DFT results

formula	space group	functional	result	measured
CaGe2PtTe6	R-3m, no. 166	DFT-r2SCAN	ρ 6.79 g cm⁻³; ΔE vs. competing phases 112 meV/atom; energy of cohesion 3.35 eV/atom; DOS at the Fermi level 0.43 per eV per atom	-
vanadium dioxide(M)	-	DFT-r2SCAN	ρ 4.72 g cm⁻³; ΔE vs. competing phases 15 meV/atom; energy of cohesion 6.07 eV/atom; DOS at the Fermi level 0.42 per eV per atom	density 4.65 g/cm³ (specific gravity), cohesive energy 5.96 eV per atom (heats of formation)
In3Rb3Rh9Sn8	P-6m2, no. 187	r²SCAN+rVV10	ρ 7.14 g cm⁻³; ΔE vs. competing phases 68 meV/atom; energy of cohesion 4.34 eV/atom; DOS at the Fermi level 0.83 per eV per atom	-
Ta3Pd6Hg2	Pmmn	r²SCAN+rVV10	ρ 14.34 g cm⁻³; ΔE vs. competing phases 31 meV/atom; energy of cohesion 5.18 eV/atom; DOS at the Fermi level 0.51 per eV per atom	-
C2Hg2Zr3	R-3m, no. 166	DFT-r2SCAN	ρ 9.63 g cm⁻³; ΔE vs. competing phases -23 meV/atom; energy of cohesion 5.49 eV/atom; DOS at the Fermi level 0.24 per eV per atom	-
tetragonal IrTi	-	DFT-r2SCAN	ρ 13.41 g cm⁻³; ΔE vs. competing phases 24 meV/atom; energy of cohesion 6.84 eV/atom; DOS at the Fermi level 0.93 per eV per atom	-
Ge2Mo5Pt	I4/mcm, no. 140	DFT-r2SCAN	ρ 11.09 g cm⁻³; energy of cohesion 5.31 eV/atom; DOS at the Fermi level 0.56 per eV per atom	-
Ba5F36GeK7Li5Zn6	Cm, no. 8	DFT-r2SCAN	ρ 4.41 g cm⁻³; ΔE vs. competing phases 33 meV/atom; energy of cohesion 4.33 eV/atom	-
SnSi9	P2/c	r²SCAN+rVV10	ρ 2.90 g cm⁻³; ΔE vs. competing phases 49 meV/atom; energy of cohesion 4.63 eV/atom	-
ordered Ga0.5Al1.5O3	R3, no. 146	DFT-r2SCAN	ρ 4.67 g cm⁻³; ΔE vs. competing phases 10 meV/atom; energy of cohesion 6.06 eV/atom	-
N8Y2Zr5	C2/m, no. 12	DFT-r2SCAN	ρ 6.18 g cm⁻³; ΔE vs. competing phases 86 meV/atom; energy of cohesion 6.84 eV/atom; DOS at the Fermi level 0.15 per eV per atom	-
BiMgNa	P-62m, no. 189	DFT-r2SCAN	ρ 5.14 g cm⁻³; ΔE vs. competing phases 79 meV/atom; energy of cohesion 2.15 eV/atom; DOS at the Fermi level 0.04 per eV per atom	-
Ge12Pd3Zr25	P-31m, no. 162	DFT-r2SCAN	ρ 7.25 g cm⁻³; ΔE vs. competing phases 29 meV/atom; energy of cohesion 5.81 eV/atom; DOS at the Fermi level 0.59 per eV per atom	-
Sn2P2Se6	R-3	r²SCAN+rVV10	ρ 4.70 g cm⁻³; ΔE vs. competing phases 45 meV/atom; energy of cohesion 3.27 eV/atom	Sn2P2Se6 (phase not stated): density 4.99 g/cm³ (monoclinic)
AlLiS3Zn	Cmc21, no. 36	r²SCAN+rVV10	ρ 2.78 g cm⁻³; ΔE vs. competing phases 24 meV/atom; energy of cohesion 3.99 eV/atom	-
Tl2MoO4 (thallium molybdate)	C2, no. 5	DFT-r2SCAN	ρ 6.91 g cm⁻³; ΔE vs. competing phases -85 meV/atom; energy of cohesion 4.70 eV/atom	-
Ba6Mg2Sb2Te5	R-3m, no. 166	r²SCAN+rVV10	ρ 4.93 g cm⁻³; ΔE vs. competing phases 5 meV/atom; energy of cohesion 4.06 eV/atom	-
Mg6NiFeO8	P4/mmm	r²SCAN+U	ρ 4.29 g cm⁻³; ΔE vs. competing phases 16 meV/atom	-
CoSnTi	F-43m, no. 216	DFT-r2SCAN	ρ 7.17 g cm⁻³; ΔE vs. competing phases 91 meV/atom; energy of cohesion 4.47 eV/atom; DOS at the Fermi level 1.41 per eV per atom	-
AlKO4Si	I-4, no. 82	DFT-r2SCAN	ρ 2.44 g cm⁻³; ΔE vs. competing phases 19 meV/atom; energy of cohesion 5.92 eV/atom	AlKO4Si (kaliophilite): density 2.65 g/cm³ (X-ray density)
As4Ge5	Pnma, no. 62	DFT-r2SCAN	ρ 3.22 g cm⁻³; ΔE vs. competing phases 20 meV/atom; energy of cohesion 3.47 eV/atom	-
La3O12SrTa2V2	P1, no. 1	DFT-r2SCAN	ρ 7.50 g cm⁻³; ΔE vs. competing phases 34 meV/atom; energy of cohesion 6.89 eV/atom	-
Co2VGe	Fm-3m	DFT-r2SCAN	ρ 8.55 g cm⁻³; ΔE vs. competing phases 37 meV/atom; energy of cohesion 4.74 eV/atom; DOS at the Fermi level 0.73 per eV per atom	-
AlBi2N2Zr4	P63/mmc, no. 194	DFT-r2SCAN	ρ 7.88 g cm⁻³; ΔE vs. competing phases 96 meV/atom; energy of cohesion 5.54 eV/atom; DOS at the Fermi level 0.34 per eV per atom	-
Bi2Pt3Sb	Cmcm, no. 63	DFT-PBEsol	ρ 14.19 g cm⁻³; DOS at the Fermi level 0.46 per eV per atom	-
α-chromium phosphate	-	DFT-r2SCAN	ρ 3.44 g cm⁻³; ΔE vs. competing phases -36 meV/atom; energy of cohesion 5.47 eV/atom	-
AlInO3	Pnma, no. 62	DFT-r2SCAN	ρ 6.44 g cm⁻³; ΔE vs. competing phases 47 meV/atom; energy of cohesion 5.44 eV/atom	-
KPt2Y	Pmmn, no. 59	DFT-r2SCAN	ρ 8.51 g cm⁻³; ΔE vs. competing phases 165 meV/atom; energy of cohesion 4.82 eV/atom; DOS at the Fermi level 0.04 per eV per atom	-
Lu5O18PbY6	Pm, no. 6	DFT-r2SCAN	ρ 7.18 g cm⁻³; ΔE vs. competing phases 80 meV/atom; energy of cohesion 6.90 eV/atom	-
CMgNRe	P63mc, no. 186	r²SCAN+rVV10	ρ 10.00 g cm⁻³; ΔE vs. competing phases 182 meV/atom; energy of cohesion 5.93 eV/atom	-
GdO4Pa	P4/mmm, no. 123	DFT-r2SCAN	ρ 9.53 g cm⁻³; ΔE vs. competing phases -168 meV/atom; energy of cohesion 7.59 eV/atom	-
Cs2PdTe2	Immm, no. 71	r²SCAN+rVV10	ρ 5.52 g cm⁻³; ΔE vs. competing phases -23 meV/atom; energy of cohesion 3.18 eV/atom	-